Calculated properties

Crystal & System & Theory & Result \\
\hline
aluminum nitride (AlN) & $\mathrm{Cr_{Al}}$, charge -1, spin 2, about C3v symmetry, nucleus: Al with 4 N at 1.83 to 1.91 Å, 3.12 Å from the atom with the most spin, mean of 6 alike & HSE06 & quadrupole coupling constant C$_{Q}$(²⁷Al) -5.06 MHz; nuclear quadrupole coupling asymmetry η 0.36; N↑ − N↓ in the atom's Voronoi cell 0.019 electrons; l = 0 projected spin population in the atom's PAW sphere 0.002 electrons; p-orbital spin population in the atom's PAW sphere 0.003 electrons; d-projected spin magnetization within the atom's PAW sphere 0.003 electrons \\
theta-aluminium oxide & $\mathrm{N_{O}}$-$\mathrm{V_{Al}}$ pair, charge -3, spin 1/2, on the Al site with 4 O at a mean 1.77 Å and the O site with 3 Al at a mean 1.83 Å, about Cs symmetry, nucleus: Al with 4 O at 1.76 to 1.83 Å, 2.47 Å from the atom with the most spin, mean of 2 alike & r2SCAN on HSE06 geometries & quadrupole coupling constant C$_{Q}$(²⁷Al) -9.25 MHz; N↑ − N↓ in the atom's Voronoi cell -0.005 electrons \\